Crystal & Symmetry & Functional & Remark & Result \\
\hline
Y2SbTe & R3m & PBEsol & - & formation energy per atom -1.3 eV atom⁻¹ \\
RuAuF6 & R-3 & r2SCAN & not the ground state; without LO-TO splitting & highest Γ-point phonon frequency 599 cm⁻¹ \\